Compound & Case & Method & Remark & Result \\
\hline
substitutional nitrogen impurity (N_O) in amorphous In-Ga-Zn-O of composition In:Ga:Zn = 4:1:1 & at an O site originally bonded to In at 2.04 Å, In at 2.09 Å, In at 2.12 Å & DD-PBE0 & a learned potential made the glass; not checked against measurements, and a related check on crystals missed; a single hole may be bound too weakly; one site in one model & effective correlation energy U 0.52 eV \\
N on O's site in amorphous InGaZnO4 of low density (4.75 g/cm³) & at an O site originally bonded to Ga at 1.83 Å, Zn at 2.00 Å, In at 2.06 Å & HISS & a learned potential made the glass; not checked against measurements, and a related check on crystals missed; a single hole may be bound too weakly; one site in one model & effective correlation energy U 1.28 eV \\
V_O near the a-Al$_2$O$_3$/a-SiO$_2$ interface & 5.2 Å into the amorphous Al2O3 from interface 1, at a site bonded to 4 Al & TASK & one site in one model; a nearby site is lower; a lower state of another sort isn't counted; includes a wider rearrangement of the stack; not converged with the cell's size; a lower structure may be missing; the same calculation in HSE06 missed its lab check & effective correlation energy U (charge +1) -0.76 eV \\
self-trapped-hole peroxide center with net charge +2 in amorphous In-Zn mixed oxide ([In]:[Zn] = 1:5) & on atoms within a few Å of an O site at the top of the valence band, originally bonded to Zn at 1.88 Å, Zn at 2.01 Å, Zn at 2.06 Å, Zn at 2.09 Å & HSE06 & a learned potential made the glass; not checked against measurements, and a related check on crystals missed; a single hole may be bound too weakly; one site in one model & effective correlation energy U -0.74 eV \\
N vacancy close to the interface between SiO$_2$ and the underlying Si$_3$N$_4$ & 1.8 Å into the amorphous Si3N4 from interface 1, at a site bonded to 3 Si & TASK & one site in one model; the defect moves or rebonds away from this site; the same calculation in HSE06 missed its lab check & effective correlation energy U (charge 0) -0.42 eV \\
Si_C defect near the polar-face SiO$_2$/4H-SiC interface & 0.4 Å into the 4H-SiC from interface 2, the C face, (000-1), of 4H-SiC against SiO2, at a site bonded to 4 Si & TASK & one site in one model; includes a wider rearrangement of the stack; the same calculation in HSE06 missed its lab check & effective correlation energy U (charge +1) 2.05 eV \\
interstitial O in amorphous In-Ga-Zn oxide (In:Ga:Zn = 3:2:1) & at a site where it rests at charge 0 as a peroxide ion, with O bonded to In at 2.13 Å, In at 2.27 Å, and O bonded to In at 2.23 Å, In at 2.25 Å, In at 2.34 Å & HISS & a learned potential made the glass; not checked against measurements, and a related check on crystals missed; a single hole may be bound too weakly; one site in one model & effective correlation energy U -0.93 eV \\
N_O defect in a-Ga-Zn-O (Ga/Zn = 2/1) & at an O site originally bonded to Ga at 1.84 Å, Ga at 1.86 Å, Ga at 1.89 Å & HSE06 & a learned potential made the glass; not checked against measurements, and a related check on crystals missed; a single hole may be bound too weakly; one site in one model & effective correlation energy U 0.37 eV \\
substitutional nitrogen impurity (N_O) in amorphous In-Ga-Zn-O of composition In:Ga:Zn = 4:2:3 & at an O site originally bonded to Zn at 1.94 Å, In at 2.12 Å, In at 2.24 Å, In at 2.28 Å & HSE06 & a learned potential made the glass; not checked against measurements, and a related check on crystals missed; a single hole may be bound too weakly; one site in one model & effective correlation energy U -0.35 eV \\
Si$_4$O$_5$N$_2$/Si(001) interface with a nearby nitrogen vacancy & 1.0 Å into the amorphous Si4O5N2 from interface 2, at a site bonded to 3 Si & HSE06 & one site in one model; the defect moves or rebonds away from this site; this method missed its lab check & effective correlation energy U (charge 0) 0.78 eV \\
SiO2 on Si(111) & Si dangling bond (backed by three Si, a centre of the Pb family) near the interface, 0.8 Å into the Si from interface 2 & TASK & one site in one model; the same calculation in HSE06 failed its lab check & effective correlation energy U (charge 0) 0.94 eV \\
self-trapped-hole peroxide center with net charge +2 in amorphous In-Ga mixed oxide ([In]:[Ga] = 3:1) & on atoms within a few Å of an O site at the top of the valence band, originally bonded to Ga at 1.82 Å, In at 2.06 Å, In at 2.10 Å & HSE06 (relaxed in HSE06) & a learned potential made the glass; not checked against measurements, and a related check on crystals missed; one site in one model; includes a lasting rearrangement of the glass & effective correlation energy U -0.91 eV \\